Within r2SCAN+rVV10, the band of the C-H stretch of CH bonded to two C and Ru (5 modes per cell) at the reacting site before the step O-H* + O-Ru(C5H5)* → (O)2Ru* + CpH (earlier: RuCp2 binds at O-H and loses Cp as CpH) on amorphous SiO₂ with a surface OH density of 4.1 nm⁻² (computational cell 1.5 nm² in area) (remark: such values missed their lab check in r2SCAN+rVV10; one small patch, and a learned potential made the glass) is found to have a position of the band's lowest-lying mode in the harmonic approximation of 3194 cm-1 and a harmonic wavenumber of the highest mode in the band of 3226 cm-1.